## rearranged form of amorphous Si3N4 with NH2 and NH, one impact of a neutral 25 eV H atom, incident along the normal, aimed at a point 0.1 Å from the highest Si atom, on a line that passes 0.60 Å from H 0.7 Å above the top and 0.66 Å from N at the top, slab at 0 K
r2SCAN molecular dynamics results
remark: one trajectory, not a mean; a learned potential made the glass
greatest recoil energy of any of the slab's H atoms: 2.00 eV